Calculated properties

Formula	Case	Functional	Remark	Defect formation enthalpy ΔHf [eV]
pyrite-type palladium diantimonide	neutral Sb on the Pd site, Pd-rich case, periodic cell with 24 atoms	optB88-vdW	doubtful: it includes the strain energy of another functional's geometry	3.0